DFT results

[transition-state theory with Eckart tunneling on ωB97M-V//ωB97X-D3(BJ)] gas-phase oxidative addition Rh(C2H4)Cp + CH3CH2I → Rh(C2H4)(C2H5)CpI (remark: this method missed its lab check on rates; may be far slower at low pressure; backside and radical paths weren't searched): base-10 logarithm of the limiting high-pressure rate constant k_∞ in cm³ molecule⁻¹ s⁻¹ at 100 °C = -17.9, base-10 logarithm of the limiting high-pressure rate constant k_∞ in cm³ molecule⁻¹ s⁻¹ at 200 °C = -17.3, base-10 logarithm of the limiting high-pressure rate constant k_∞ in cm³ molecule⁻¹ s⁻¹ at 300 °C = -16.9, base-10 logarithm of the limiting high-pressure rate constant k_∞ in cm³ molecule⁻¹ s⁻¹ at 400 °C = -16.6
[transition-state theory with Eckart tunneling on PW6B95-D3(BJ)//ωB97X-D3(BJ)] addition reaction MoOF4 + HCl → Mo(OH)ClF4 in the gas phase (remark: not checked against measurements; may be far slower at low pressure): base-10 logarithm of the limiting high-pressure rate constant k_∞ in cm³ molecule⁻¹ s⁻¹ at 100 °C = -28.1, base-10 logarithm of the limiting high-pressure rate constant k_∞ in cm³ molecule⁻¹ s⁻¹ at 200 °C = -25.0, base-10 logarithm of the limiting high-pressure rate constant k_∞ in cm³ molecule⁻¹ s⁻¹ at 300 °C = -22.9, base-10 logarithm of the limiting high-pressure rate constant k_∞ in cm³ molecule⁻¹ s⁻¹ at 400 °C = -21.4
[transition-state theory with Eckart tunneling on PW6B95-D3(BJ)//ωB97X-D3(BJ)] CuCl + HI → CuHClI (gas phase, oxidative addition) (remark: the same calculation in ωB97M-V missed its lab check on rates; needs a change of spin, so may be far slower; may be far slower at low pressure; a path in another spin may be far faster): log10 of the high-pressure rate constant k_∞ (cm³ molecule⁻¹ s⁻¹) on the triplet potential energy surface at T = 100 °C = -41.0, log10 of the high-pressure rate constant k_∞ (cm³ molecule⁻¹ s⁻¹) on the triplet potential energy surface at T = 200 °C = -34.6, log10 of the high-pressure rate constant k_∞ (cm³ molecule⁻¹ s⁻¹) on the triplet potential energy surface at T = 300 °C = -30.5, log10 of the high-pressure rate constant k_∞ (cm³ molecule⁻¹ s⁻¹) on the triplet potential energy surface at T = 400 °C = -27.5
[transition-state theory with Eckart tunneling on r2SCAN-D4//ωB97X-D3(BJ)] the gas-phase oxidative addition IrH(CO)3 + H2O → IrH2(OH)(CO)3 (remark: the same calculation in ωB97M-V missed its lab check on rates; may be far slower at low pressure): base-10 logarithm of the limiting high-pressure rate constant k_∞ in cm³ molecule⁻¹ s⁻¹ at 100 °C = -29.6, base-10 logarithm of the limiting high-pressure rate constant k_∞ in cm³ molecule⁻¹ s⁻¹ at 200 °C = -26.3, base-10 logarithm of the limiting high-pressure rate constant k_∞ in cm³ molecule⁻¹ s⁻¹ at 300 °C = -24.0, base-10 logarithm of the limiting high-pressure rate constant k_∞ in cm³ molecule⁻¹ s⁻¹ at 400 °C = -22.4
[transition-state theory with Eckart tunneling on PW6B95-D3(BJ)//ωB97X-D3(BJ)] gas-phase formation of RhI(CO)2 and CH3CHCH2 from Rh(CH2CHCH2)(CO)2 and HI by protonolysis (remark: the same calculation in ωB97M-V missed its lab check on rates): base-10 logarithm of the limiting high-pressure rate constant k_∞ in cm³ molecule⁻¹ s⁻¹ at 100 °C = -17.7, base-10 logarithm of the limiting high-pressure rate constant k_∞ in cm³ molecule⁻¹ s⁻¹ at 200 °C = -16.9, base-10 logarithm of the limiting high-pressure rate constant k_∞ in cm³ molecule⁻¹ s⁻¹ at 300 °C = -16.4, base-10 logarithm of the limiting high-pressure rate constant k_∞ in cm³ molecule⁻¹ s⁻¹ at 400 °C = -16.0
[transition-state theory with Eckart tunneling on CCSD(T)//ωB97X-D3(BJ)] gas-phase formation of IrF5I and HF from IrF6 and HI by protonolysis (remark: the same calculation in ωB97M-V missed its lab check on rates; overstated, as the saddle lies below the reactants; strong spin-orbit coupling is left out; its basis overbinds saddles with such heavy atoms, so the barrier is probably too low): base-10 logarithm of the limiting high-pressure rate constant k_∞ in cm³ molecule⁻¹ s⁻¹ at 100 °C = -15.4, base-10 logarithm of the limiting high-pressure rate constant k_∞ in cm³ molecule⁻¹ s⁻¹ at 200 °C = -14.6, base-10 logarithm of the limiting high-pressure rate constant k_∞ in cm³ molecule⁻¹ s⁻¹ at 300 °C = -14.0, base-10 logarithm of the limiting high-pressure rate constant k_∞ in cm³ molecule⁻¹ s⁻¹ at 400 °C = -13.5
[transition-state theory with Eckart tunneling on CCSD(T)//ωB97X-D3(BJ)] RhCl(CO)2 + Si2H6 → Rh(SiH3)2Cl(CO)2 (gas phase, oxidative addition) (remark: the same calculation in ωB97M-V missed its lab check on rates; in ωB97M-V at 300 °C it's limited by collisions, so only an upper bound; overstated, as the saddle lies below the reactants; may be far slower at low pressure; its basis overbinds saddles with such heavy atoms, so the barrier is probably too low): base-10 logarithm of the limiting high-pressure rate constant k_∞ in cm³ molecule⁻¹ s⁻¹ at 100 °C = -9.5, base-10 logarithm of the limiting high-pressure rate constant k_∞ in cm³ molecule⁻¹ s⁻¹ at 200 °C = -9.4, base-10 logarithm of the limiting high-pressure rate constant k_∞ in cm³ molecule⁻¹ s⁻¹ at 300 °C = -9.5, base-10 logarithm of the limiting high-pressure rate constant k_∞ in cm³ molecule⁻¹ s⁻¹ at 400 °C = -9.8
[transition-state theory with Eckart tunneling on PW6B95-D3(BJ)//ωB97X-D3(BJ)] gas-phase protolysis Pt(CH3)2(cod) + HCl → Pt(CH3)(cod)Cl + CH4, cod: 1,5-cyclooctadiene (remark: the same calculation in ωB97M-V missed its lab check on rates): base-10 logarithm of the limiting high-pressure rate constant k_∞ in cm³ molecule⁻¹ s⁻¹ at 100 °C = -19.8, base-10 logarithm of the limiting high-pressure rate constant k_∞ in cm³ molecule⁻¹ s⁻¹ at 200 °C = -18.5, base-10 logarithm of the limiting high-pressure rate constant k_∞ in cm³ molecule⁻¹ s⁻¹ at 300 °C = -17.7, base-10 logarithm of the limiting high-pressure rate constant k_∞ in cm³ molecule⁻¹ s⁻¹ at 400 °C = -17.0